First-principles data

We ran DFT (PBE) on Ta6C2N(11-20) surface in No. 149 (10.8 Å thick) and found that its computed band gap is 0.00 eV.